Simulation summary

Task: estimate the LAK with a full core hole on r²SCAN geometries result for an O atom (neighbours Ga at 1.96 Å (which has 4 O), Zn at 2.00 Å (4 O), Ga at 2.01 Å (5 O), In at 2.40 Å (6 O)) in a-InGaZnO (In:Ga:Zn = 4:2:3) (melt-quench model no. 5, without defects, 1 eV smearing, energy calibration from the experimental ZnO peak position) (remark: not checked against measurements; a learned potential made the glass).
Answer: peak cross-section of the O K-edge absorption (1st of 2 peaks) 1.40 Mb and peak cross-section of the O K-edge absorption (2nd of 2 peaks) 0.94 Mb

Task: estimate the DFT-r2SCAN result for an In atom (bonded to 6 O; 3.48 Å from the defect) at an O vacancy with one H 3.6 Å away (charge -1; as H on metal; the missing O was bonded to 2 In and 1 Zn; the metals nearest to the vacant site are Zn at 1.4 Å, Ga at 1.5 Å, In at 2.4 Å, Zn at 2.9 Å and Zn at 3.5 Å) in melt-quenched amorphous InGaZnO₄ (quench rate 3 K/ps) (remark: such values missed their lab check, which had only other elements; a learned potential made the glass; metals trap two of the electrons, and in HSE06 such forms are almost never as stable as charge +1).
Answer: quadrupole coupling C_Q of ¹¹⁵In -127 MHz and field-gradient asymmetry η 0.52

Q: What does DFT-r2SCAN give for Mo hopping between interstitial positions in theta-Al₂O₃ (path: the lowest for long-range travel along one line, charge +2) (remark: a rival form or path lies close; not checked against measurements)?
A: The migration volume (positive if pressure raises the barrier) is 2.7 Å³.

Task: estimate the RPBE result for GB diffusion of Mg in the Σ5 (310)[001] symmetric tilt GB of fcc Cu (remark: the same calculation in r2SCAN missed its lab check).
Answer: energy of the substitutional Mg above the most stable state of Mg there 0.00 eV, energy of the pair of substitutional Mg and a vacancy on Cu sites above the most stable state of Mg there 0.42 eV and energy of the Mg interstitial or interstitialcy above the most stable state of Mg there 0.22 eV

Task: estimate the rev-vdW-DF2 result for a bilayer of boron phosphide on MoSSe (S-Mo-Se from the bottom) sliding from AbA Ba to AbA Cb stacking (sites lettered from the bottom, anions in capitals, strained to a common lattice) (remark: not checked against measurements; sensitive to the choice of valence shells).
Answer: interlayer binding energy (in AbA Cb stacking) 22.43 meV/Å², sliding barrier (out of AbA Cb stacking) 24.54 meV per unit cell, sliding barrier per area (out of AbA Cb stacking) 2.736 meV/Å², sliding barrier (out of AbA Ba stacking) 0.62 meV per unit cell and peak interlayer shear stress (out of AbA Cb stacking) 518 MPa

Task: estimate the r²SCAN ΔSCF on r²SCAN+rVV10 geometries result for an O atom (bonded to Ru; one of 2 alike) of intact adsorbed RuO4 on Cl:Si₀.₅Ge₀.₅(100)-(2×1) with both atoms of every dimer singly Cl-terminated (θ = 0.82 nm⁻²) (remark: not checked against measurements; one random arrangement of the alloy; at best metastable, as a reacted form is lower; a bond of the surface opens).
Answer: initial-state part of the O 1s shift (relative to O bonded to Ru in gaseous RuO4) -0.13 eV

Task: estimate the DFT-r2SCAN result for an O atom (bonded to 2 In, 1 Ga and 1 Zn; to 2 In and 2 Ga without the defect; 3.01 Å from the defect) at an O vacancy holding two H (charge +2; as one H on metal and a hydroxyl; the missing O was bonded to 1 In, 1 Ga and 1 Zn; nearest metals Zn at 1.9 Å, Ga at 2.1 Å, In at 2.9 Å, Ga at 3.3 Å and Ga at 3.3 Å) in a-InGaZnO (In:Ga:Zn = 1:2:1) (remark: not checked against measurements; a learned potential made the glass; without the cell's charged background, about 0.2 eV higher per unit of positive charge; with the core hole its sign may differ).
Answer: initial-state O 1s binding-energy shift (relative to its element's mean in the defect-free film) -0.33 eV and initial-state O 1s binding-energy shift (relative to the same atom without the defect) -0.53 eV

Task: estimate the r²SCAN ΔSCF on r²SCAN+rVV10 geometries result for a surface Hf atom (bonded to 5 O and F, and to C of the adsorbate; 3.3 Å below the adsorbate-free surface's top heavy atom) beside intact adsorbed GaMe3 on a-HfO₂ with F coverage of 6.7 nm⁻² (θ = 0.84 nm⁻²) (remark: its lab check passed, but had no case like this; one small patch, and a learned potential made the glass; the surface is metastable, as it has a lower form; less sure for a transition metal in a compound).
Answer: core-level Hf 4f7/2 binding-energy shift (relative to the substrate's own line) 0.78 eV, initial-state part of the Hf 4f7/2 shift (relative to the substrate's own line) 0.80 eV and final-state (screening) part of the Hf 4f7/2 shift (relative to the substrate's own line) -0.02 eV

Q: What does r²SCAN-D4/SMD//B3LYP-D4 give for Si-Ge bond oxidation in an aqueous medium with Br₂ as the oxidizing agent (SiGe represented by a SiH₂(GeH₃)-GeH₃ cluster) (one-step oxidation, [etchant] = 1 M, 3 extra explicit H2O) (remark: this method missed its lab check; the change with temperature is unreliable; ωB97M-V's barriers for Ge and SiGe are far above those from measured etch rates)?
A: The log10 of the Eyring rate per bond in s⁻¹ (80 °C, 1 mol/L of etchant) is 1.8.

Q: What does optB88-vdW//rev-vdW-DF2 give for the reaction MoO2Br2* → MoOBr2* + O* on Mo(321) precovered with 7.2 CO per nm² (1.11 nm² cell) (remark: the same calculation in rev-vdW-DF2 missed its lab check on clean surfaces' barriers; the layer rearranges into a higher form than its reference, and a lower one may exist; it may split as it lands)?
A: The activation barrier from the adsorbed reactant is 0.65 eV.

Q: What does r²SCAN-D4/SMD//B3LYP-D4 with no outer waters give for the aqueous conversion of [Ti(C7H4O3)(OH)4]²⁻ (octahedral, singlet, ligand bound by 1 carboxyl O and 1 phenolic O) to [TiO(C7H4O3)(OH)2]²⁻ (square pyramidal, singlet, ligand bound by 1 carboxyl O and 1 phenolic O) (balanced by liquid water; ligand, in any protonation state: salicylate) (remark: not checked against measurements)?
A: The standard Gibbs energy change at 25 °C is -12.3 kJ/mol.

Q: What does PBEsol on r²SCAN+rVV10 geometries give for a freestanding Hf₀.₅Zr₀.₅O₂ membrane with (010) faces and 7 cation layers, derived from the polar oIII polymorph (Pca2_1) (P ∥ c, alternating Hf/Zr planes, unpassivated) (remark: not checked against measurements)?
A: The surface energy (mean of both faces) is 1.86 J/m2, the energy relative to the bulk monoclinic (P21/c) phase is 496.7 meV per cation and the magnitude of the difference between its faces' vacuum levels is 0.19 eV.